Computed values

a-InGaZnO4 at a low density of 5.53 g/cm³, O atom (bonded to 1 Ga and 2 Zn at 1.83 to 1.91 Å), pristine structure from quench run 7 / DFT-r2SCAN (remark: such values missed their lab check; a learned potential made the glass) / quadrupole coupling C_Q of ¹⁷O 5.33 MHz / field-gradient asymmetry η 0.38
amorphous indium gallium oxide with an atomic In:Ga ratio of 3:1, O atom (bonded to 3 In and 1 Ga at 1.88 to 2.20 Å), pristine structure from quench run 3 / LAK on r2SCAN geometries (remark: such values missed their lab check; a learned potential made the glass) / quadrupole coupling C_Q of ¹⁷O 2.78 MHz
amorphous In-Ga-Zn oxide (In:Ga:Zn = 4:2:3), O atom (bonded to 3 In and 1 Zn; 3.66 Å from the defect) at interstitial H (charge -1; as H on metal; nearest metals In at 1.8 Å, In at 2.2 Å, Zn at 2.4 Å, In at 2.5 Å and In at 3.1 Å) / HSE06 on r2SCAN geometries (remark: such values missed their lab check; a learned potential made the glass; usually not the lowest form at this charge) / quadrupole coupling C_Q of ¹⁷O -2.74 MHz
amorphous In-Zn oxide (In:Zn = 1:3), O atom (bonded to 2 In and 2 Zn; 2.97 Å from the defect) at an O vacancy holding one H (charge +1; as H on metal; the missing O was bonded to 2 In and 2 Zn; nearest metals In at 2.1 Å, Zn at 2.2 Å, In at 2.5 Å, Zn at 2.7 Å and Zn at 2.7 Å) / LAK on r2SCAN geometries (remark: such values missed their lab check; a learned potential made the glass) / quadrupole coupling C_Q of ¹⁷O 1.90 MHz
amorphous 3:1:2 indium-gallium-zinc oxide, O atom (bonded to 1 In, 1 Ga and 1 Zn; 3.32 Å from the defect) at an O vacancy holding one H (charge +1; as H on metal; the missing O was bonded to 3 In; nearest metals In at 2.0 Å, In at 2.3 Å, In at 2.5 Å, Zn at 3.6 Å and In at 3.7 Å) / HSE06 on r2SCAN geometries (remark: such values missed their lab check; a learned potential made the glass) / quadrupole coupling C_Q of ¹⁷O -5.19 MHz
amorphous In-Ga-Zn oxide (In:Ga:Zn = 1:1:4), O atom (bonded to 1 In and 3 Zn; 3.68 Å from the defect) at an O vacancy holding one H (charge -1; as H on metal; the missing O was bonded to 2 Ga and 1 Zn; nearest metals Ga at 1.8 Å, Zn at 1.9 Å, Ga at 2.7 Å, Ga at 3.1 Å and Ga at 3.4 Å) / HSE06 on r2SCAN geometries (remark: such values missed their lab check; a learned potential made the glass; it may ionize in a larger cell; metals trap two of the electrons, and in HSE06 such forms are almost never as stable as charge +1) / quadrupole coupling C_Q of ¹⁷O 3.46 MHz
amorphous 3:1:1 indium-gallium-zinc oxide, O atom (bonded to 4 In; 2.53 Å from the defect) at an O vacancy holding one H (charge -1; as H on metal; the missing O was bonded to 2 In and 1 Zn; nearest metals Ga at 1.1 Å, Zn at 1.8 Å, Zn at 2.0 Å, In at 3.3 Å and Zn at 3.4 Å) / HSE06 on r2SCAN geometries (remark: such values missed their lab check; a learned potential made the glass; it may ionize in a larger cell; metals trap two of the electrons, and in HSE06 such forms are almost never as stable as charge +1) / quadrupole coupling C_Q of ¹⁷O 2.02 MHz
amorphous indium gallium oxide with an atomic In:Ga ratio of 1:5, O atom (bonded to 1 In and 3 Ga; to 1 In and 2 Ga without the defect; 2.53 Å from the defect) at an O vacancy holding one H (charge -1; as H on metal; the missing O was bonded to 3 Ga; nearest metals Ga at 2.1 Å, Ga at 2.2 Å, Ga at 2.3 Å, Ga at 3.1 Å and Ga at 3.7 Å) / LAK on r2SCAN geometries (remark: such values missed their lab check; a learned potential made the glass; metals trap two of the electrons, and in HSE06 such forms are almost never as stable as charge +1; includes a lasting rearrangement of the glass) / quadrupole coupling C_Q of ¹⁷O 3.99 MHz
amorphous indium zinc oxide with an atomic In:Zn ratio of 1:5, O atom (bonded to 1 In and 2 Zn; to 1 In and 3 Zn without the defect; 2.94 Å from the defect) at an O vacancy (charge 0; the missing O was bonded to 1 In and 3 Zn; nearest metals Zn at 1.6 Å, Zn at 1.7 Å, In at 2.2 Å, Zn at 2.6 Å and Zn at 3.1 Å) / HSE06 on r2SCAN geometries (remark: such values missed their lab check; a learned potential made the glass) / quadrupole coupling C_Q of ¹⁷O 4.32 MHz
amorphous 2:1:3 indium-gallium-zinc oxide, O atom (bonded to 1 In, 1 Ga and 1 Zn; 3.96 Å from the defect) at interstitial H (charge -1; as a hydroxyl; nearest metals Zn at 2.5 Å, Zn at 2.6 Å, In at 2.7 Å, In at 2.9 Å and Zn at 2.9 Å) / DFT-r2SCAN (remark: such values missed their lab check; a learned potential made the glass; it may ionize in a larger cell; metals trap two of the electrons, and in HSE06 such forms are almost never as stable as charge +1) / quadrupole coupling C_Q of ¹⁷O 4.63 MHz / field-gradient asymmetry η 0.84
non-crystalline Ga2O3, O atom (bonded to 3 Ga; 3.91 Å from the defect) at interstitial H (charge +1; as a hydroxyl; nearest metals Ga at 2.4 Å, Ga at 2.5 Å, Ga at 2.6 Å, Ga at 2.7 Å and Ga at 3.2 Å) / LAK on r2SCAN geometries (remark: such values missed their lab check; a learned potential made the glass) / quadrupole coupling C_Q of ¹⁷O 4.61 MHz
amorphous 2:1:2 indium-gallium-zinc oxide, O atom (bonded to 1 Ga and 3 Zn at 1.81 to 2.07 Å), pristine structure from quench run 1 / DFT-r2SCAN (remark: such values missed their lab check; a learned potential made the glass) / quadrupole coupling C_Q of ¹⁷O 2.64 MHz / field-gradient asymmetry η 0.83